Simulation summary

compound	case	method	remark	result
Mo(110) slab with a p(2×1) array of O adatoms in threefold-coordinated hollows (½ monolayer)	O atom (bonded to Mo, and to 3 Mo of the surface) of intact adsorbed MoO2Cl2, coverage 0.89 per nm²	r²SCAN ΔSCF on r²SCAN+rVV10 geometries	not checked against measurements; partly dissociated, with a bond stretched by over 18%	O 1s core-level shift (CLS) from O bound to Mo in gas-phase MoO2Cl2 after conversion to the vacuum scale by adding the adsorbate-free surface's work function -2.59 eV; O 1s CLS in the initial-state approximation, relative to O bonded to Mo in gas-phase MoO2Cl2, after addition of the adsorbate-free slab's work function 0.21 eV; final-state contribution to the O 1s core-level shift relative to O bonded to Mo in gas-phase MoO2Cl2, with the work function of the adsorbate-free surface added -2.80 eV
amorphous SiO2 with 4.1 OH/nm²	reaction O-H* + Mo(NMe2)4 → O-Mo(NMe2)3* + HNMe2 (Mo(NMe2)4 = tetrakis(dimethylamido)molybdenum) at a full inhibitor layer of acetic acid (bound by AcOH + OH* → C2H3O2* + H2O; 3.4 per nm²), 1.45 nm² cell, gas at 10 Pa	transition-state theory on r²SCAN+rVV10	not checked against measurements; from a constrained structure, not a true saddle; one patch of a glass that a learned potential made; the slab has a lower form; with estimated vibrations	log10 of the first-order pre-exponential factor for reaction of the adsorbed species in s⁻¹ at 250 °C 13.1; log10 k_fwd (k_fwd in s⁻¹, adsorbed reactant) at 250 °C 3.5
gaseous MoPhF5	name: pentafluoro(phenyl)molybdenum	B2GP-PLYP-D3(BJ)//ωB97X-D3(BJ)	not checked against measurements	vertical ionization energy 9.89 eV; adiabatic ionization potential with rearrangement of the cation 8.27 eV; vertical electron affinity (VEA) 3.10 eV; adiabatic EA 3.72 eV; anion VDE 4.11 eV
bare AlN (10-10) substrate	Al atom (in AlCl2; bonded to 2 Cl, and to 2 N and Al of the surface) of reacted AlCl3 (split into AlCl2 (on Al and N) and Cl (on Al)), coverage 1.08 per nm²	PBEsol ΔSCF on r²SCAN+rVV10 geometries	not checked against measurements; other products may be lower	ΔBE(Al 2p3/2) vs. gas-phase AlCl3 (reference Al bonded to 3 Cl) -2.73 eV
fluorinated anatase TiO2(001), with 4.7 terminal F per nm²	etch step HCl(g) → Cl (on 1 Ti) + H (on 1 O) (HCl splitting its H-Cl bond, starting over Ti and O), 1.28 nm² cell	ωB97M-V//r²SCAN+rVV10	not checked against measurements	intrinsic activation energy (relative to the adsorbed reactant) 0.25 eV; TS energy relative to separated reactants 0.03 eV; reverse activation barrier, Ea,rev 0.65 eV; overall barrier height, max(Ej − Ei) for state j after state i 0.25 eV
w-AlN with 6.25% Si and 2.08% compensating vacancies on the cation sublattice	(0001) film at 0% biaxial strain, one quasi-random Al44Si3N48 cell	r²SCAN+rVV10	this method missed its lab check	high-frequency dielectric constant perpendicular to the c axis 4.20; optical dielectric constant along the c-axis 4.39
δ-Al3Pd2	-	LAK	not checked against measurements	combined area of the spin-up and spin-down Fermi surfaces 20.6 Å⁻²; average carrier speed at the Fermi level 10.6 ×10⁵ m/s; N(EF) 0.213 states/(eV atom)
gas-phase dissociative ionization e⁻ + EtNH2 → C2H5 + NH2⁺ + 2 e⁻	parent molecule: ethylamine	CCSD(T)//ωB97X-D3(BJ)	-	thermodynamic threshold (T = 0 K) 14.69 eV